Simulation summary

compound & system & functional & remark & reaction energy ΔE for taking up the ligand [eV] \\
\hline
α-AlF3(01-12) at its sixfold site & reaction Al(C2H5)2* + F* + C2H6(g) → Al(C2H5)3* + HF(g) at a top Al atom (originally bonded to 6 F), 1.92 nm² cell & rev-vdW-DF2//r2SCAN+rVV10 & not checked against measurements; a state may be metastable & 2.96 \\